DFT results

am-InGaZnO4, O atom (bonded to 1 In and 2 Ga at 1.83 to 2.20 Å), quenched, defect-free, sample ID 3
functional: LAK on r²SCAN geometries
remark: such values missed their lab check; a learned potential made the glass
nuclear quadrupole coupling constant C_Q of ¹⁷O: 4.62 MHz